Calculated properties

Within ωB97X-D3(BJ), the gas-phase oxidative addition RuCl2(CO)2 + Si2H6 → Ru(SiH3)2Cl2(CO)2 is found to have a ΔS‡(298 K, 1 bar) from separated reactants on the triplet surface of -158.6 J/(mol K) and a zero-point energy contribution to the activation enthalpy relative to the separated reactants on the triplet pathway of 2.5 kJ mol⁻¹.
Within HSE06, an interstitial boron atom (B_{i}) in baddeleyite-type HfO2 (charge +2, spin 1/2, about C1 symmetry, nucleus: Hf with 7 O at 2.05 to 2.27 Å, 2.91 Å from the atom with the most spin) (remark: this charge is never the stable one; the isotropic part lacks core polarization) is found to have a ¹⁷⁷Hf A-tensor eigenvalue of smallest magnitude of 14.9 MHz, a principal component of A(¹⁷⁷Hf) with the second-largest magnitude of 16.5 MHz and a ¹⁷⁷Hf principal hyperfine coupling constant (largest in magnitude) of 33.0 MHz.
SiCl3CH2CHCH2 adsorbed on Si-terminated IrSi(011) (axes b < a < c) was studied in optB88-vdW//rev-vdW-DF2 (remark: the same calculation in rev-vdW-DF2 missed its lab check on binding energies), where its harmonic ΔG_ads at 200 °C, 10 Pa equals 0.21 eV, its harmonic ΔG_ads at 300 °C, 10 Pa equals 0.52 eV and its harmonic ΔG_ads at 400 °C, 10 Pa equals 0.83 eV.
Within r2SCAN+rVV10, the reaction O-H* + Hf(MeCp)2Me(OMe) → O-Hf(MeCp)2Me* + MeOH (Hf(MeCp)2Me(OMe) = methoxo(methyl)bis(methylcyclopentadienyl)hafnium) at a full inhibitor layer of butylphosphonic acid (bound by BuPO3H2 + OH* → PC4H10O3* + H2O; 3.4 per nm²) on amorphous SiO2 with 4.1 OH per nm² (1.45 nm² cell) (remark: not checked against measurements; a higher saddle may lie on the way; a spectator ligand has slipped on or left its metal; an unconfirmed saddle; one patch of a glass that a learned potential made; the slab has a lower form) is found to have a transition-state energy referenced to the reactants at infinite separation of 2.36 eV, an activation barrier from the adsorbed state of 3.37 eV and a ΔE_TS = E_TS(with inhibitor) − E_TS(without inhibitor), best site on each surface of 3.17 eV.
gaseous SiH2FCl (name: chlorofluorosilane) was studied in binary-encounter-Bethe (BEB) theory on Hartree-Fock orbitals with an ωB97M-V threshold (remark: not checked against measurements), where its electron energy at the ionization cross section maximum equals 79 eV.
the NH3 adlayer on the Si-terminated ZrSi2(021) surface (c < a < b) (slab cell with a surface area of 0.92 nm²) was studied in rev-vdW-DF2, where its Φ at 1.1 adsorbates per nm² equals 4.16 eV, its mean Bader partial charge summed over each adsorbate, at 1.1 adsorbates per square nanometer equals 0.02 e, its Φ at 2.2 adsorbates per nm² equals 3.56 eV, its mean Bader partial charge summed over each adsorbate, at 2.2 adsorbates per square nanometer equals 0.00 e, its Φ at 3.3 adsorbates per nm² equals 3.19 eV and its mean Bader partial charge summed over each adsorbate, at 3.3 adsorbates per square nanometer equals -0.03 e.
Within RPBE ΔSCF on r2SCAN+rVV10 geometries, a C atom (bonded to O and Co, and to 2 Ru and Al of the surface; one of 3 alike) of intact adsorbed dicobalt hexacarbonyl tert-butylacetylene on clean RuAl(110) surface (adsorbed at a surface density of 1.00 × 10¹⁴ per cm²) (remark: its lab check passed, but had no case like this; at best metastable, as a reacted form is lower) is found to have a BE(C 1s) relative to the Fermi edge with single-line experimental calibration of 285.30 eV.
a dangling bond on a Si atom with two Si-Ge bonds and one Si-O bond near the interface of a HfO2/SiO2 gate stack on Si0.75Ge0.25(001) pseudomorphically strained to Si (0.4 Å into the Si0.75Ge0.25 from interface 4, the lower (001) face of Si0.75Ge0.25 against SiO2, total charge 0, reaction: Si-H + HF → Si-F + H2) was studied in HISS + transition-state theory with a kT/h prefactor (remark: one path at one site in one model; an end point may not be fully relaxed; the products have a lower arrangement; not checked against measurements), where its base-10 logarithm of the reverse rate constant (s⁻¹) including zero-point energy at 125 °C equals -22.2 and its base-10 logarithm of the reverse rate constant (s⁻¹) including zero-point energy at 400 °C equals -7.6.
Within rev-vdW-DF2, an adlayer of OH on Rh(211) (1.07 nm² cell) (remark: the surface itself rearranges; at best metastable in rev-vdW-DF2) is found to have an average formation energy per adsorbate at a coverage of 17.8 nm⁻², relative to gas-phase H2O and H2 of 0.18 eV.
Within rev-vdW-DF2//r2SCAN+rVV10, the reaction 1/2 F2(g) → F(surface) on F-covered Cu(110) at a coverage of 8.4 F atoms/nm², starting from the clean surface (0.72 nm² slab cell) (remark: r2SCAN+rVV10 missed its lab check) is found to have an avg. reaction energy, zero to current coverage of -2.91 eV and an average ΔE of reaction over the coverage range from 5.6 per nm² to the present coverage of -2.55 eV.
A surface N atom (bonded to 2 H and Si, and to Mo of the adsorbate; donating an H bond to N; level with the adsorbate-free surface's top heavy atom) beside the adsorbed product of the step Mo(CO)6 → Mo(CO)5* + CO on β-Si3N4(0001) termination carrying 6.0 NH2 + 6.0 NH per nm² (adsorbed at a surface density of 0.67 × 10¹⁴ per cm²) was studied in r2SCAN ΔSCF on r2SCAN+rVV10 geometries (remark: its lab check passed, but had no case like this; the product may have lower forms), where its N 1s binding energy (referenced to the vacuum level of the adsorbate-free surface, calibrated to one measured line) equals 402.36 eV, its N 1s relative binding energy (substrate line set to zero) equals 1.94 eV, its initial-state part of BE(N 1s) − BE(substrate N 1s) equals 1.46 eV and its relaxation contribution to the N 1s chemical shift with respect to the substrate peak equals 0.48 eV.
Within r²SCAN, a silicon dangling bond with three oxygen back bonds near the interface between SiO2 and the polar surfaces of 4H-SiC (4.6 Å into the amorphous SiO2 from interface 1, the Si face, (0001), of 4H-SiC against SiO2, total charge 0, reaction: Si• + HF → Si-F + H) (remark: one path at one site in one model; the released atom ends up bonded, not free; an end point may not be fully relaxed; more than one step, with one saddle converged; the reactants have a lower arrangement; only H's modes are counted; not checked against measurements) is found to have a ΔE_ZPE‡ (forward, H) of -0.160 eV, a ΔZPE of the forward barrier for D of -0.113 eV, a ΔE_ZPE,rev (H) of -0.110 eV, a ZPE correction to the reverse activation energy (D) of -0.078 eV, a ΔZPE of reaction for H of -0.050 eV and a ZPE correction to the reaction energy (D) of -0.035 eV.
Within LAK on r2SCAN geometries, an In atom (bonded to 5 O and 1 H; to 5 O without the defect; 2.29 Å from the defect) at interstitial H (charge -1; as H on metal; nearest metals In at 1.8 Å, In at 2.3 Å, In at 2.4 Å, Zn at 2.7 Å and In at 3.4 Å) in a-InGaZnO (In:Ga:Zn = 5:1:3) (remark: such values missed their lab check, which had only other elements; a learned potential made the glass; usually not the lowest form at this charge; includes a lasting rearrangement of the glass) is found to have a ¹¹⁵In NQCC (C_Q) of 219 MHz.
an isolated neutral Be–Re atom pair (for the lowest-energy unrestricted determinant found) was studied in scalar-relativistic r2SCAN (remark: spin-contaminated, so the true ground state's may differ), where its number of excess majority-spin electrons at a distance of 1.3 Å equals 3, its number of excess majority-spin electrons at a distance of 1.4 Å equals 3 and its number of excess majority-spin electrons at a distance of 1.8 Å equals 3.
the reaction Ti(C2H5)CpCl2* → TiCpCl2* + C2H5* on Al-terminated γ-TiAl(110) was studied in optB88-vdW//rev-vdW-DF2 (remark: this method puts whole depositions too far uphill), where its surface reaction energy ΔE, each adsorbate in its own cell equals -0.61 eV.
Within harmonic transition-state theory on rev-vdW-DF2, the reaction MoCp2* → Mo(Cp)* + (Cp)* on Mo(321) (remark: this method missed its lab check on barriers; the barrier may be too low, as DFT didn't follow the whole path) is found to have a log10(k_1/s⁻¹), forward step, T = 200 °C of 10.6, a log10(k_1/s⁻¹), forward step, T = 300 °C of 11.0, a log10(k_1/s⁻¹), forward step, T = 400 °C of 11.3 and a log10 of the backward rate constant in site⁻¹ s⁻¹ at 300 °C and unit coverages of 6.4.
The oxygen-boron pair (O_{i}–B_{C}) in 4H-SiC (4H, q = +1, C site (4 × Si at 1.89 Å)) was studied in r²SCAN (remark: such values missed their lab check), where its initial-state C 1s core-level binding energy shift relative to the pristine crystal, averaged over 3 atoms at 3.0 Å from the defect center (lower value of 2 inequivalent site types at that distance) equals 0.37 eV, its initial-state ΔE_B(C 1s) w.r.t. perfect crystal (avg. of 2 atoms at r = 3.0 Å from defect center, higher-valued of 2 site types at this r) equals 0.92 eV, its carbon 1s initial-state core-level shift (CLS) in binding energy with respect to the pristine crystal, for the one atom with the lower value among 2 inequivalent types 3.1 Å from the center of the defect equals 0.38 eV, its initial-state C 1s core-level binding energy shift relative to the pristine crystal for an atom 3.1 Å from the defect center (higher value of 2 inequivalent site types at that distance) equals 0.48 eV, its mean initial-state C 1s binding energy shift of 4 atoms at 3.3 Å from the defect centre, relative to the pristine crystal equals 0.33 eV and its initial-state C 1s core-level shift ΔE_B with respect to the perfect crystal for the atom at 4.9 Å from the defect centre equals 0.47 eV.
Within RPBE//rev-vdW-DF2, an adlayer of CO on Al/Co-terminated CoAl(110) (0.91 nm² cell) (remark: not checked against measurements) is found to have a coverage-averaged adsorption energy at 1.1/nm², per adsorbate, negative when stable of -1.90 eV, a coverage-averaged adsorption energy at 6.6/nm², per adsorbate, negative when stable of -1.79 eV, a coverage-averaged adsorption energy at 8.8/nm², per adsorbate, negative when stable of -1.61 eV, a coverage-averaged adsorption energy at 9.9/nm², per adsorbate, negative when stable of -1.39 eV, a coverage-averaged adsorption energy at 11.0/nm², per adsorbate, negative when stable of -1.20 eV and a coverage-averaged adsorption energy at 13.2/nm², per adsorbate, negative when stable of -0.89 eV.
Zr9Pt11 (space group I4/m) (r2SCAN structure) was studied in PBEsol, where its a-axis ρ₀λ figure of merit in the constant-mean-free-path approximation equals 24.4 ×10⁻¹⁶ Ω m², its resistivity–mean free path product for transport along c, constant-λ approximation equals 18.6 ×10⁻¹⁶ Ω m² and its ρ_0λ from the directionally averaged conductivity in the constant-mean-free-path approximation equals 22.1 ×10⁻¹⁶ Ω m².
Within PBEsol, tetragonal P42/nmc HfO2 with Ba substituting 3.12% of the cation sites and charge-compensating vacancies on 1.56% of the O sites (lattice-matched to the polar phase's (001) plane under +1% biaxial strain, own minimum-energy orientation, cation disorder from a single Hf31BaO63 SQS) (remark: the same calculation in r2SCAN+rVV10 missed its lab check; the tetragonal cell is distorted, and is tetragonal only on average) is found to have an energy difference from the polar Pca2_1 film, E − E_film(Pca2_1) of 71.1 meV per formula unit.
CHCC adspecies on the Si termination of tetragonal MoSi2(112) was studied in rev-vdW-DF2 (remark: this method missed its lab check), where its formation energy relative to CH4(g) and H2(g) equals 4.01 eV.
Within RPBE on r2SCAN+rVV10 geometries, lone ruthenium atom on a free-standing one-layer 1T-HfSe2 membrane with two Se vacancies, one in each face and as near each other as possible (remark: the same calculation in r2SCAN+rVV10 missed its lab check; the empty opening is metastable) is found to have an E_bind at the most favourable binding site, free-atom reference, positive when bound of 5.90 eV, a relative energy of the permeation transition state (reference: isolated atom) of -4.66 eV, a lowest-energy-site energy with respect to an adatom on the pristine monolayer of -2.03 eV and a ΔE_TS for passing through the sheet (ref. adatom on pristine sheet) of -0.79 eV.
Within harmonic transition-state theory on rev-vdW-DF2, breakup of surface-bound O2 into 2 adsorbed O on NbSi2(10-12) terminated by Si (remark: this method missed its lab check on barriers; it probably has a faster way to split; no saddle, as the path falls straight to the products) is found to have a log10(k_1/s⁻¹), forward step, T = 200 °C of 13.0, a log10(k_1/s⁻¹), forward step, T = 300 °C of 13.1, a log10(k_1/s⁻¹), forward step, T = 400 °C of 13.1 and a log10 of the reactive uptake coefficient per gas-surface collision at T = 300 °C of 0.0.
Within HSE06 on r2SCAN geometries, R3m InGaZnO4 with 25% of the Ga atoms replaced by W (3.1×10²¹ cm⁻³) (layered Ga/Zn ordering, periodically repeated neutral impurities of C_s symmetry, r2SCAN lattice of the pure host crystal, spin-orbit coupling not included) (remark: not checked against measurements; another form is close in energy, and other methods may prefer it; dopant states pin the Fermi level, so the carrier count is an estimate) is found to have a mean energy of the lowest majority-spin W d level in the conduction band (above the valence band edge) of 2.95 eV, a bottom of the lowest majority-spin W d level in the conduction band (above the valence band edge) of 2.82 eV, a top of the lowest majority-spin W d level in the conduction band (above the valence band edge) of 3.15 eV, an occupation of the lowest conduction-band W d level in the majority spin channel of 100 % and a share on W of the lowest majority-spin W d level in the conduction band of 70 %.
Within HSE06 ΔSCF on r2SCAN+rVV10 geometries, a C atom (bonded to 3 H and Ga; one of 3 alike) of intact adsorbed GaMe3 on clean MgO(100) surface (adsorbed at a surface density of 0.71 × 10¹⁴ per cm²) (remark: not checked against measurements) is found to have a C 1s XPS chemical shift vs. gas-phase Ga(CH3)3 (C bonded to 3 H and Ga) of -1.53 eV.
Titanium-site aluminum (AlTi) in Ti2N (space group P42/mnm, #136) (element-rich limits at μ_i = μ_i(pure element) or where a vacancy formation energy reaches zero, other compounds neglected) was studied in optB86b-vdW on r2SCAN geometries (remark: not checked against measurements), where its Al impurity formation energy in the Ti-rich limit, referenced to bulk Al equals 1.85 eV and its Al impurity formation energy in the N-rich limit, referenced to bulk Al equals -0.32 eV.
Within r2SCAN+rVV10, ZrO2 (polar orthorhombic, Pca2_1) co-doped with La on 6.25% and Gd on 6.25% of cation sites, with charge-compensating vacancies on 3.12% of the O sublattice (fully relaxed (zero stress), one Zr28La2Gd2O62 SQS realization, single ferroelectric domain, Voigt axes 1 ∥ long lattice vector and 3 ∥ P counted from fluorite) (remark: not checked against measurements; the polar phase is strongly distorted; functionals disagree widely) is found to have a piezoelectric coefficient e33 of 0.13 C m⁻².
CaCu5-type SrCu5 (r2SCAN-relaxed structure) was studied in r2SCAN + Boltzmann transport with a constant mean free path (remark: this method missed its lab check; a component's sign depends on the scattering that is assumed), where its weak-field ordinary Hall coefficient at 295 K with the magnetic field along the a axis equals -0.449 ×10⁻¹⁰ m³/C, its low-field ordinary Hall coefficient R_H at 295 K for B ∥ c equals -2.75 ×10⁻¹⁰ m³/C and its ordinary R_H at 295 K (low-field limit, directional average, negative if electron-like) equals -1.22 ×10⁻¹⁰ m³/C.
A Zn atom (bonded to 4 O; 2.95 Å from the defect) at interstitial H (charge -1; as H on metal; nearest metals Ga at 1.6 Å, Zn at 2.0 Å, Zn at 2.8 Å, Zn at 2.9 Å and Zn at 3.1 Å) in Ga-Zn-O in the amorphous phase (Ga:Zn at. ratio 1:5) was studied in LAK on r2SCAN geometries (remark: such values missed their lab check; a learned potential made the glass; usually not the lowest form at this charge; includes a lasting rearrangement of the glass), where its electric quadrupole interaction constant C_Q(⁶⁷Zn) equals -9.4 MHz.
Within PBEsol + Boltzmann transport with a constant relaxation time, Rh2Al9 (space group P21/c) (r2SCAN structure, axes a < b < c) (remark: the same calculation in r2SCAN missed its lab check on Hall coefficients for a constant mean free path) is found to have an ordinary R_H at 295 K (low-field limit, directional average, negative if electron-like) of 3.04 ×10⁻¹⁰ m³/C.
a single Cu adatom on Ti(1 ML, pseudomorphic)/Ta(110) was studied in RPBE (remark: not checked against measurements; the added element's arrangement is assumed), where its ΔE_hop, easy direction equals 0.219 eV.
Al-substituted polar orthorhombic Hf0.5Zr0.5O2 with Al on 6.25% of cation sites and 1.56% of the O sites vacant to compensate it (ε = -2% (biaxial), (001) film, Hf15Zr15Al2O63 SQS supercell, uniform P reversal, oxygen moving across the cation planes via a Pbcm structure) was studied in LDA (remark: the same calculation in r2SCAN+rVV10 missed its lab check; real films switch at far lower fields), where its theoretical intrinsic coercivity from the steepest slope of the polarization-reversal path, forward equals 17.3 MV/cm and its theoretical intrinsic coercivity from the steepest slope of the polarization-reversal path, backward equals 14.2 MV/cm.